[r2SCAN+D3(BJ)] ScSb2Se2S2Br (C2/m), under uniaxial strain of -1% in the [010] direction: longest Se–X distance (X = first-shell neighbor) = 2.706 Å, average strain perpendicular to the loading direction = 0.432 %
[HSE06+D3] ordered MoS0.5SeTe0.5 (Pm), under biaxial strain of +1% in the (001) plane: longest Se–X distance (X = first-shell neighbor) = 2.526 Å, strain component in the direction normal to (001) = -0.614 %
[r2SCAN+D3(BJ)] alpha-Bi2SeO5, under biaxial strain of +3% in the (001) plane: longest Se–X distance (X = first-shell neighbor) = 1.725 Å, strain component in the direction normal to (001) = -1.521 %
[r2SCAN+D3(BJ)] TiHf2Se3S3 (P1), at p = 1.5 GPa: longest Se–X distance (X = first-shell neighbor) = 2.656 Å, volumetric change = -4.068 %
[r2SCAN+rVV10] Ir2ZrSSe5 (Cm), at p = 4.5 GPa: longest Se–X distance (X = first-shell neighbor) = 2.661 Å, volumetric change = -8.417 %
[r2SCAN+D3(BJ)] Zr3S3Se2Te (Cm), under biaxial strain of +1.5% in the (001) plane: longest Se–X distance (X = first-shell neighbor) = 2.734 Å, strain component in the direction normal to (001) = -0.743 %
[r2SCAN+D3(BJ)] Ti3Se2S4 (C2/m), at 4 GPa: longest Se–X distance (X = first-shell neighbor) = 2.522 Å, volumetric change = -8.295 %
[DFT (r2SCAN)] Mg3SSe2 (Immm), under biaxial strain of +2% in the (001) plane: longest Se–X distance (X = first-shell neighbor) = 2.762 Å, strain component in the direction normal to (001) = -0.988 %
[DFT (r2SCAN)] Sc4AsSe3 (Cmmm): longest Se–X distance (X = first-shell neighbor) = 2.821 Å
[hybrid DFT (HSE06)] ordered PbSe0.2Te0.8 (C2/m), under biaxial strain of +1% in the (010) plane: longest Se–X distance (X = first-shell neighbor) = 3.168 Å, strain component in the direction normal to (010) = -0.649 %
[DFT (r2SCAN)] ordered Hg0.5Zn0.5Se0.75Te0.25 (Cm), under biaxial strain of -2.4% in the (001) plane: longest Se–X distance (X = first-shell neighbor) = 2.650 Å, strain component in the direction normal to (001) = 2.832 %
[r2SCAN+rVV10] Ge2TeSe4S2 (C2), under uniaxial strain of -2% in the [010] direction: longest Se–X distance (X = first-shell neighbor) = 2.770 Å, average strain perpendicular to the loading direction = 0.618 %
[DFT (r2SCAN)] Cs2KRbAu4Se4 (Imm2), -1% uniaxial strain along [100]: longest Se–X distance (X = first-shell neighbor) = 2.443 Å, average strain perpendicular to the loading direction = 0.040 %
[r2SCAN+D3(BJ)] ordered HfSe1.5Te0.5 (Cm), at p = 4 GPa: longest Se–X distance (X = first-shell neighbor) = 2.657 Å, volumetric change = -9.592 %
[rVV10] InSbSeTe2 (C2/m), under uniaxial strain of +2% in the [010] direction: longest Se–X distance (X = first-shell neighbor) = 3.274 Å, average strain perpendicular to the loading direction = -0.749 %
[DFT (r2SCAN)] ordered Cd0.5Hg0.5Se0.5Te0.5 (Pm), under uniaxial strain of +0.8% in the [001] direction: longest Se–X distance (X = first-shell neighbor) = 2.735 Å, average strain perpendicular to the loading direction = -0.285 %
[hybrid DFT (HSE06)] SnHgLi2SeTe3 (Cm), under uniaxial strain of +2.4% in the [010] direction: longest Se–X distance (X = first-shell neighbor) = 2.762 Å, average strain perpendicular to the loading direction = -0.767 %
[HSE06+D3] BSeCl (Amm2), under uniaxial strain of -1% in the [010] direction: longest Se–X distance (X = first-shell neighbor) = 1.960 Å, average strain perpendicular to the loading direction = 0.048 %
[hybrid DFT (HSE06)] Cd4MgZnSe5Te (Cm), -2% biaxial strain in the (001) plane: longest Se–X distance (X = first-shell neighbor) = 2.686 Å, strain component in the direction normal to (001) = 2.151 %
[DFT (r2SCAN)] ordered PbSnS0.5Se1.5 (Pmm2), under uniaxial strain of +1.5% in the [010] direction: longest Se–X distance (X = first-shell neighbor) = 3.229 Å, average strain perpendicular to the loading direction = -0.096 %
[DFT (r2SCAN)] SnHgCu2Se3Te (Cm), under biaxial strain of -1.5% in the (010) plane: longest Se–X distance (X = first-shell neighbor) = 2.696 Å, strain component in the direction normal to (010) = 1.389 %
[r2SCAN+D3(BJ)] AlSeCl7 (P1): longest Se–X distance (X = first-shell neighbor) = 2.162 Å
[DFT (r2SCAN)] Cu2SrSiS3Se (P1), under biaxial strain of +1.6% in the (001) plane: longest Se–X distance (X = first-shell neighbor) = 2.378 Å, strain component in the direction normal to (001) = -1.313 %
[DFT (r2SCAN)] Cu2CdGeSe3Te (Cm), +1% uniaxial strain along [010]: longest Se–X distance (X = first-shell neighbor) = 2.693 Å, average strain perpendicular to the loading direction = -0.330 %